First-principles data

Calculations on the (0 0 1) face of α-cristobalite SiO2 (P41212) (8.8 Å film) with PBE+D3 yield an ionization potential (IP) of 8.07 eV. Experiment gives SiO2 (amorphous) an ionisation energy of 9.4 eV.
With DFT (PBE), we obtain for In3Al3SbP2As3 (P31m) (remark: doubtful: it includes the strain energy of another functional's geometry) a mixing enthalpy with respect to P3m1 InAlPAs and P3m1 InAlSbAs of -7.804 meV atom⁻¹.
With DFT (PBE), we obtain for the (11-20) face of WSiC2 (P63mc) (7.7 Å film) a DOS within ~0.2 eV of E_F of 0.297 states/eV per atom.
With EAM (force field), we obtain for the (11-20) face of hcp Cu (6.4 Å film) a surface energy σ of 2.09 J/m2. As measured, Cu (Fm-3m) has a mean surface energy of 1.65 J/m².
With DFT (PBE), we obtain for the (1 0 0) face of ZrPtGe2 (Pmn21) (4.1 Å film) an avg. NN distance r_NN of 2.648 Å, a film thickness (nucleus to nucleus) of 2.997 Å and a minimum distance between any two atoms of 2.618 Å.
Calculations on ordered CrAs0.5Sb0.5 (Pmn21) with DFT (PBEsol) yield a cell volume per atom of 16.9 Å^3/atom.
Calculations on a neutral vacant Te site (VTe) (site 2 of 3) in ordered SnSSe0.25Te0.75 (Cm) (24-atom cell, from the pure elements) with DFT (PBEsol) yield a ΔE_f of 0.63 eV.
With PBEsol+D3(BJ), we obtain for a neutral vacant Cd site (VCd) (site 6 of 6) in Cd6TeS3Se2 (Cm) (36-atom cell, from the pure elements) (remark: doubtful: it includes the strain energy of another functional's geometry) a ΔE_f of 3.61 eV.